DFT results

Crystal	Symmetry	Method	Permittivity at 633 nm (ε1)	Permittivity at 633 nm (ε2)
Ba21Al40	#157	DFT-r2SCAN	1.2	22